Within r2SCAN+rVV10, the etch step (*Si)Ge(OH)3 + H2O(g) → *SiH + Ge(OH)4(g) (H2O breaking the last Ge-Si back bond) on Si(111), with one H on each top Si atom (1.15 nm² cell) is found to have a new Si–H bond length in the product of 1.50 Å.